{"formula": "originally adsorbate-free Si(100) with buckled dimer rows in p(2×2) order, with 13.5 Br nm⁻² added by adsorption", "case": "reaction Br(g) → Br(surface), surface area of 1.18 nm² per cell", "xc": "HSE06//r²SCAN+rVV10", "remark": "r2SCAN+rVV10 missed its lab check on metals; a rebuilt layer, which a real surface needn't reach", "mean reaction energy (from zero up to this coverage) [eV]": -2.64}
{"formula": "O-precovered Ru(0001) (θ_O = 0.25 ML, hcp hollows, 2×2) with F adsorbed at 4.0 atoms/nm²", "case": "reaction F(g) → F(surface), surface area of 1.01 nm² per cell", "xc": "RPBE//r²SCAN+rVV10", "remark": "r2SCAN+rVV10 missed its lab check", "mean reaction energy (from zero up to this coverage) [eV]": -3.63}